Calculated properties

La4Rh4PbSi3 (I4mm); r2SCAN; E_f: -0.87 eV/atom
LuScB2O6 (R-3); MACE-MPA-0 (machine-learned potential); E_f: -3.25 eV/atom
Zr2TiRh (P4/mmm); LDA (remark: doubtful: it includes the strain energy of another functional's geometry); E_f: -0.39 eV/atom
In2Ga3SbAs4 (R3m); SG4; E_f: -0.13 eV/atom
NaAgS (Cmme); PBEsol; E_f: -0.58 eV/atom
Fe4HfSi3 (P4/mmm); HSE06; E_f: -0.01 eV/atom
CsInF3 (Fm-3m); SevenNet-0 (machine-learned potential); E_f: -2.50 eV/atom
P4Se3 (R-3m); r²SCAN+rVV10; E_f: 0.12 eV/atom
MgScCo3Ni (R3m); OFR2 (remark: doubtful: it includes the strain energy of another functional's geometry); E_f: -0.26 eV/atom
NbZrCN (Pmm2); PBEsol; E_f: -1.16 eV/atom
Sc4InC2S (P-6m2); HSE06 (remark: doubtful: it includes the strain energy of another functional's geometry); E_f: -1.12 eV/atom
CdPdAu6 (I4/mmm); HSE06; E_f: -0.16 eV/atom
SrHg2Si2 (I4/mmm); PBEsol+D3(BJ) (remark: doubtful: it includes the strain energy of another functional's geometry); E_f: -0.17 eV/atom
Ca2PtSe (P4/mmm); PET-MAD-S 1.6+D3(BJ) (machine-learned potential); E_f: -1.45 eV/atom
CaMg5P4 (P-3m1); PBEsol+D3; E_f: -0.84 eV/atom
W2VSi6 (Fmmm); PET-OMAD-S (machine-learned potential); E_f: -0.48 eV/atom